DFT results

r2SCAN predicts that ZnMn6GeC2 (P4/mmm) (uniaxial strain ε = +1% along [001]) has a total magnetic moment per atom of 1.26 μ_B/atom.
PBE+U gives CrSb3Fe2O9 (C2/m) a total magnetic moment per atom of 0.00 μ_B/atom.
PBE predicts that γ′-tetranickel nitride has a total magnetic moment per atom of 0.30 μ_B/atom.
LDA gives Sn3CuO4 (P4mm) (-0.8% biaxial strain in the (100) plane) (remark: doubtful: the run may have ended in a false, metastable or unconverged electronic or spin state) a total magnetic moment per atom of 0.04 μ_B/atom.
r2SCAN gives Cd3Ni9O16 (C2) a total magnetic moment per atom of 0.36 μ_B/atom.
PBEsol gives NiAs-type chromium monotelluride ((11-20) biaxial strain, ε = -1.2%) a total magnetic moment per atom of 1.65 μ_B/atom. Experimentally, unstrained CrTe (P63/mmc) has a saturation moment per atom of 1.2 μB (extrapolated to 0 K).
LDA predicts that a two-dimensional crystal of nickel chloride has a total magnetic moment per atom of 0.67 μ_B/atom.
PBE predicts that Fe3SnGe2 (P-6m2) (ferromagnetic (0001) sheets with alternating magnetization) has a total magnetic moment per atom of 0.00 μ_B/atom.
r2SCAN predicts that Fe17Sc2C3 (R-3m) has a total magnetic moment per atom of 1.75 μ_B/atom.
PBE predicts that Ni6CoPd (P4/mmm) has a total magnetic moment per atom of 0.72 μ_B/atom.
r2SCAN predicts that manganese diboride (P6/mmm) ((0001) biaxial strain, ε = +2.25%) has a total magnetic moment per atom of 0.00 μ_B/atom. Measurements on unstrained MnB2 (P6/mmm) find a saturation moment per atom of 0.19 μB (per Mn atom, corrected for Mn3B4 impurity).
HSEsol predicts that MnS2 (Pnnm) has a total magnetic moment per atom of 0.00 μ_B/atom.